Computed values

transition-state theory on optB88-vdW//r2SCAN+rVV10 (no better than guessing on published processes) run on bare Mo(110) surface relative to amorphous SiO₂ with 4.1 OH nm⁻², initial uptake of MoOCl4 after the inhibitor pyridine (100 Pa; a layer with a one-molecule gap in each cell wherever it stays), partial pressure of the precursor: 10 Pa (remark: r2SCAN+rVV10 missed its lab check on sticking probabilities; first steps on ideal surfaces, not a film's selectivity; one patch of a glass that a learned potential made; the slab has a lower form; this approach missed its lab check on selectivity; uptake on Mo(110) is rough) finished: log10 of the uptake rate on Mo(110) over that on SiO2 (250 °C) = 1.1, log10 of the uptake rate on Mo(110) over that on SiO2 (400 °C) = 1.9, log10 of the uptake rate on Mo(110) over that on SiO2 (550 °C) = 2.4